Computed values

Ga4As3P in P-43m was studied in HSE06 with spin-orbit coupling, where its valley splitting of the valence edge in HSE06 equals 0.000 meV and its excess of the least direct gap over the band gap with spin-orbit coupling in HSE06 equals 0.00 eV.